1. monoclinic intermetallic La6CoIn2 (C2/m, #12): r²SCAN maximum ρλ over the transport axes 28.2 ×10⁻¹⁶ Ω m²
2. trigonal intermetallic BaYPt2Ga2 (P-3m1, #164): r²SCAN maximum ρλ over the transport axes 40.8 ×10⁻¹⁶ Ω m²
3. BaMgInGe2 (I-4m2): r²SCAN maximum ρλ over the transport axes 42.3 ×10⁻¹⁶ Ω m²
4. tetragonal intermetallic Sc4Cu3Ag (P4/mmm, #123): r²SCAN maximum ρλ over the transport axes 12.5 ×10⁻¹⁶ Ω m²